Simulation summary

monoclinic La4NiPt2 (C2/m) | r²SCAN | CIE 1976 lightness 77 | redness (a*) -2 | yellowness (b*) 5 | C*_ab 5
hexagonal Zr6NiAl2 (P-62m) | r²SCAN | CIE 1976 lightness 79 | redness (a*) 1 | yellowness (b*) 2 | C*_ab 3
tetragonal Cs2CrCl4 (I4/mmm) | r²SCAN+U+rVV10 | CIE 1976 lightness 27 | redness (a*) -3 | yellowness (b*) -6 | C*_ab 7
Sb3O7 (Imma) | r²SCAN | CIE 1976 lightness 42 | redness (a*) -1 | yellowness (b*) -11 | C*_ab 11
tetragonal Zr2Ir2Au (P4/mbm) | r²SCAN | CIE 1976 lightness 77 | redness (a*) -3 | yellowness (b*) 5 | C*_ab 6
tetragonal ZrRh2Pd (P4/mmm) | r²SCAN | CIE 1976 lightness 78 | redness (a*) -5 | yellowness (b*) -5 | C*_ab 7
tetragonal Ta2Co2Zn (P4/mbm) | r²SCAN | CIE 1976 lightness 78 | redness (a*) 1 | yellowness (b*) -2 | C*_ab 2
orthorhombic MgPd2 (Pnma) | r²SCAN | CIE 1976 lightness 82 | redness (a*) 0.00 | yellowness (b*) 5 | C*_ab 5
orthorhombic La2Zn2Al (Cmmm) | r²SCAN | CIE 1976 lightness 81 | redness (a*) 1 | yellowness (b*) 0.00 | C*_ab 1
tetragonal TaV4Ru5 (P4/mmm) | r²SCAN | CIE 1976 lightness 82 | redness (a*) 0.00 | yellowness (b*) -3 | C*_ab 3
tetragonal DyNiB4 (I4/mmm) | r²SCAN | CIE 1976 lightness 74 | redness (a*) 0.00 | yellowness (b*) 6 | C*_ab 6
hexagonal Mg5Zn2Al (P63/mmc) | r²SCAN | CIE 1976 lightness 92 | redness (a*) -1 | yellowness (b*) -1 | C*_ab 1